DFT results

chalcopyrite CuGaTe2 (I-42d), -1.5% uniaxial strain along [100] | HSE06 | electron effective mass m* 0.10 m₀
Rb2TiWN4 (I-4, no. 82) | r²SCAN | electron effective mass m* 0.58 m₀
C2N4O4Se3 (C2/c, no. 15) | r2SCAN+D3(BJ) | electron effective mass m* 2.10 m₀
HgZn2Te3 (Imm2, no. 44) | GGA-PBEsol | electron effective mass m* 0.04 m₀
NaAgI6 (P-1), +0.75% biaxial strain in the (001) plane | GLLB-SC | electron effective mass m* 1.15 m₀
Al2SnTe (I-42d, no. 122) | GGA-PBEsol (remark: doubtful) | electron effective mass m* 0.17 m₀
wurtzite GaP (P63mc), at 6 GPa | r²SCAN | electron effective mass m* 0.31 m₀; vs experiment: GaP (zincblende, F-43m) at ambient pressure: electron mass = 0.35 m_e (X minimum)
Ba2YNbO6 (Fm-3m), +0.5% uniaxial strain along [111] | LDA (remark: doubtful) | electron effective mass m* 0.64 m₀
ordered Hf0.25Zr0.75Se3 (Cm, no. 8), -1.5% uniaxial strain parallel to [010] | r2SCAN+D3(BJ) | electron effective mass m* 0.42 m₀
Cs2LiYI6 (Fm-3m, no. 225), +2% uniaxial strain parallel to [110] | MS-PBEl (remark: doubtful) | electron effective mass m* 1.29 m₀
CaTiPb2O6 (F-43m, no. 216), lattice parameters set to SrTiPb2O6 values | r²SCAN | electron effective mass m* 0.36 m₀
OsO4 (I-42m, no. 121) | rev-vdW-DF2 | electron effective mass m* 1.92 m₀
C7H11NO5 (P-1, no. 2), -2% uniaxial strain parallel to [010] | HSE06+D3(BJ) (remark: doubtful) | electron effective mass m* 6.59 m₀
ordered In0.875Ga0.125Se0.5S0.5 (P3m1, no. 156), +3% (0001) biaxial strain, out-of-plane dimension fixed | r2SCAN+D3(BJ) | electron effective mass m* 0.18 m₀
InSbS (C2/m, no. 12) | r2SCAN+D3(BJ) | electron effective mass m* 0.20 m₀
Na4HgP2 (R-3m, no. 166), -0.75% uniaxial strain parallel to [0001] | r²SCAN | electron effective mass m* 0.90 m₀